First-principles data

crystal  system  theory  remark  result
clean Mo(110) surface  inhibitor layer of phenylphosphonic acid (bound by PhPO3H2 → PC6H6O3* + ½ H2), 0.7 molecules per nm² in a 1.54 nm² surface cell  r2SCAN+rVV10  -  work function 4.11 eV
initially unpassivated aluminum (110) surface with nitrogen adsorbed to an areal density of 1.1 atoms/nm²  0.90 nm^2 surface supercell  r2SCAN+rVV10  this method missed its lab check on level shifts  work function 4.16 eV; change in work function from the unmodified surface -0.02 eV